formula, symmetry, theory, remark, result
ML bismuth oxychloride on a rhodium ditelluride electrode, -, r2SCAN+rVV10, -, Wad (unrelaxed) 0.231 J/m²; height of the monolayer above the substrate surface 3.35 Å; work function Φ of the contact 5.17 eV; E_vac(with sheet) − E_vac(without sheet) -0.0756 eV
ML WSSe (Se side down) on a bismuth(0001) electrode, -, r2SCAN+rVV10, -, Wad (unrelaxed) 0.269 J/m²; height of the monolayer above the substrate surface 3.51 Å; work function Φ of the contact 3.91 eV; E_vac(with sheet) − E_vac(without sheet) 0.655 eV
P4/mmm K2PdCl4(100) on Fm-3m SrF2(111), -, r2SCAN+rVV10 with HSE06 band edges, -, valence band offset Ev(film) − Ev(substrate) 2.96 eV; conduction band offset Ec(film) − Ec(substrate) -3.06 eV
Co(0001) on KCl(110) (rock salt structure), -, r2SCAN+rVV10, -, interfacial spacing d 2.62 Å
Mo2GaC(0001)/monoclinic HZO(001) [ferroelectric hafnia (100)] stack, -, r2SCAN+rVV10 with HSE06 band edges, this method failed a lab check: a barrier's change between two metals on one substrate, Schottky barrier Φn 1.76 eV; Schottky barrier Φp 3.96 eV
InGaAs2(110) contacted by hafnium digermanide, -, r2SCAN meta-GGA, -, interface energy per unit area 0.669 J/m²
monolayer InSe on Pd(111), -, r2SCAN+rVV10, -, Wad (unrelaxed) 1.21 J/m²; height of the monolayer above the substrate surface 2.25 Å; work function Φ of the contact 5.33 eV; E_vac(with sheet) − E_vac(without sheet) -0.557 eV
Ca2CuAl4Ge2, I4/mmm, r2SCAN meta-GGA, -, magnetic moment 0.00 Bohr magnetons per atom